[DFT (r2SCAN)] monoclinic Ag3As11 (silver arsenide) in Cm, +2% (001) biaxial strain: elastic strain energy = 4.282 meV per atom
[DFT-LDA] WC-type RuB: min. optical phonon freq. at Γ (imag. as negative) = 569.1 cm-1